When the reaction SiBr2N(CH3)2* → SiBrN(CH3)2* + Br* on Si-terminated HfSi(210) (axes b < c < a) is calculated with RPBE//rev-vdW-DF2 (remark: a bond is so stretched that an adsorbate may be little more than its pieces; no saddle was found on the path; the top lies below the separated reactants or products), the top of the proposed energy profile, referenced to the adsorbed reactant is -0.01 eV.

We ran PBEsol ΔSCF on r2SCAN+rVV10 geometries on a C atom (bonded to 3 H and O) of intact adsorbed MeOH on amorphous Ta2O5 with 4.7 OH per nm² (coverage 0.79 per nm²) (remark: its lab check passed, but had no case like this; one small patch, and a learned potential made the glass; the surface is metastable, as it has a lower form) and found that its EB(C 1s) (adsorbate-free surface E_vac = 0, calibrated to one experimental line) is 291.50 eV.

When a pair made of gallium at the aluminum position and sulfur at the nitrogen position (GaAl–SN) in aluminum nitride (AlN) (q = 0, S = 1/2, approximate Cs symmetry) is calculated with r2SCAN on HSE06 geometries, the spin population summed over all Al atoms is 0.27 electrons, the spin population summed over all Ga atoms is 0.29 electrons, the spin population summed over all N atoms is 0.45 electrons and the spin population summed over all S atoms is 0.00 electrons.

We ran r2SCAN with half a core hole on an O atom (of a hydroxyl; neighbours Zn at 1.93 Å (which has 5 O), In at 2.08 Å (6 O); H at 0.996 Å; 1.0 Å from the defect) at interstitial H (charge +1; as a hydroxyl; nearest metals In at 2.6 Å, In at 2.6 Å, Zn at 2.7 Å, In at 2.8 Å and In at 3.3 Å) in amorphous phase of In-Ga-Zn-O with 10:1:1 cation stoichiometry (convolved with a 1 eV broadening function, energies calibrated on the observed peak of ZnO) (remark: such values missed their lab check; a learned potential made the glass) and found that its photon energy at which the O K-edge absorption cross section first reaches 0.25 Mb is 532.94 eV, its O K-edge XAS intensity-weighted average energy (IWAE, 528–548 eV) is 540.45 eV, its X-ray absorption peak energy Ep (O K edge, 1st of 3 peaks) is 535.8 eV, its O K-edge photoabsorption peak location (no. 2 of 3) is 542.1 eV and its photon energy at the 3rd of 3 O K-edge absorption maxima is 543.7 eV.